Simulation summary

TM predicts that CoRh3Cu4Al8 (Imm2) (remark: doubtful: it includes the strain energy of another functional's geometry) has an alloy formation enthalpy from the Cmme parent compounds RhCuAl2 and CoCuAl2 of 4.653 meV atom⁻¹.